With r²SCAN+rVV10, we obtain for melt-quenched amorphous Al0.49B0.39Si0.12OxNy (N/(N+O) = 0.35) (remark: a learned potential made the glass) a harmonic specific heat at 500 K of 1.08 J/g·K and a harmonic specific heat at 600 K of 1.16 J/g·K.
Calculations on melt-quenched amorphous SiO2-MgO-Al2O3 (39.2 mol% MgO and 3.1 mol% Al2O3, balance SiO2) with r²SCAN+rVV10 (remark: a learned potential made the glass) yield a harmonic specific heat at 500 K of 1.01 J/g·K and a harmonic specific heat at 600 K of 1.07 J/g·K.
Calculations on melt-quenched amorphous Al2O3-TiO2-Y2O3 (42.3 mol% Al2O3 and 11.5 mol% Y2O3, balance TiO2) with r²SCAN+rVV10 (remark: a learned potential made the glass) yield a harmonic specific heat at 100 K of 0.219 J/g·K, a harmonic specific heat at 150 K of 0.366 J/g·K, a harmonic specific heat at 200 K of 0.490 J/g·K, a harmonic specific heat at 250 K of 0.587 J/g·K, a harmonic specific heat at 300 K of 0.663 J/g·K and a harmonic specific heat at 400 K of 0.763 J/g·K.
With r²SCAN+rVV10, we obtain for melt-quenched amorphous ZrO2-La2O3-HfO2-Nb2O5 (24.2 mol% HfO2, 18.5 mol% La2O3 and 8.9 mol% Nb2O5, balance ZrO2) (remark: a learned potential made the glass) a minimum thermal conductivity at 300 K (Cahill-Pohl model) of 0.91 W/m·K, a Cahill–Pohl κ_min(T → ∞) of 1.0 W/m·K, a longitudinal sound velocity vl of 5.16 km/s and a transverse speed of sound of 2.63 km/s.